Calculated properties

Calculations on the (110) surface plane of RbAu (Pm-3m, no. 221) (14.8 Å film) with HSE06@PBE yield an ionization potential of 3.73 eV.
Calculations on WSiC2 (P3m1, no. 156) with r2SCAN yield a formation energy of 0.14 eV/atom.
Calculations on a neutral Al-on-V antisite in V2AlC MAX phase (P63/mmc) (32-atom cell, from the pure elements) with r2SCAN yield a formation energy of 1.51 eV.
With LDA, we obtain for the (110) surface plane of IrCoCdSi (P4mm, no. 99) (6.0 Å film) a density of states within about 0.2 eV of the Fermi level of 0.952 states/eV per atom, a spin polarisation near the Fermi level of -19.69 % and a largest spin moment on one atom of 0.269 μB.
Calculations on Be2TeSe (P-4m2, no. 115) with PBE yield a hole mass (harmonic mean over directions) of 0.308 m_e.
Calculations on the (010) surface plane of GeSiO4 (Cmmm, no. 65) (12.2 Å film) with HSE03 yield an electron affinity of 4.94 eV.
With PBE, we obtain for the (010) surface of ZrTiSi2 (Pmc21) (15.4 Å film) a work function of 3.73 eV.
With PBE, we obtain for the (110) surface of MnCoAl2 (P4/mmm) (7.9 Å film) (remark: doubtful: it includes the strain energy of another functional's geometry) a surface energy of 2.15 J/m2.
Calculations on a neutral C-on-Ge antisite (site 1 of 2) in Si3CGe2 (P3m1, no. 156) (24-atom cell) with RPBE yield a density of states within about 0.4 eV of the Fermi level of 0.125 states/eV per atom.
Calculations on YScAl2Ga2N6 (Pmm2) with PET-OMAD-S (machine-learned potential) yield a highest zone-centre vibration of the computed cell of 721.1 cm⁻¹.
With PET-MAD-S 1.6 (machine-learned potential), we obtain for a neutral F interstitial defect in NbMoS4 (Pmma, no. 51) (24-atom cell, from the pure elements) (remark: doubtful: it includes the strain energy of another functional's geometry) a formation energy of -0.29 eV.
Calculations on a nanosheet of In2TeSe with r2SCAN+D3(BJ) (remark: doubtful) yield an ionization potential of 5.83 eV.
Experiment gives bulk InGaO3 (β-Ga2O3 type, C2/m) a band gap of 3.3 eV (approximate). Calculations on the (0001) surface plane of InGaO3 (R-3, no. 148) (4.7 Å film) with PBEsol yield a calculated band gap of 1.38 eV.
With r2SCAN+D3(BJ)-ATM, we obtain for the neutral Al vacancy in YAlO3 (R32, no. 155) (40-atom cell) a net spin moment of the cell of 3 μB and a largest spin moment on one atom of 0.430 μB.
Calculations on Si incorporated on the N sublattice (next to 3 Al and 1 Ga) in Ga7AlN2P6 (Cm, no. 8) (1 in 6) with PBEsol (remark: doubtful: the moment doesn't fit the electron count, so bands are partly filled on this k-mesh) yield a net spin moment of the cell of 0.856 μB and a largest spin moment on one atom of 0.261 μB.
With PBE+D3(BJ), we obtain for As incorporated on the S sublattice in Mg3S2Se (C2/m, no. 12) (under +2% of biaxial strain in the (11-20) plane ({110} on the underlying cubic axes), 1 in 8) (remark: doubtful: it includes the strain energy of another functional's geometry) a substitution energy of 3.45 eV.